First-principles data

Y₂ScCu₃O₆ in C2/m by r2SCAN => average distance between Cu and its 2 nearest neighbours 1.813 Å
Sc₃RbCu₂O₆ in C2/m by HSE06 => average distance between Cu and its 2 nearest neighbours 1.894 Å, average distance between Rb and its 2 nearest neighbours 2.382 Å